Calculated properties

InAl2N3 (#36), neutral In vacancy, In-rich growth conditions by r²SCAN → unrelaxed formation energy 6.69 eV, change of net moment 3 μB
Ti4InN (#63), neutral N vacancy, N-rich growth conditions by r²SCAN → unrelaxed formation energy 4.41 eV, change of net moment -0.6 μB